First-principles data

W15Ru48Ir in Fmm2
functional: r²SCAN
volume: 14.0 Å³ per atom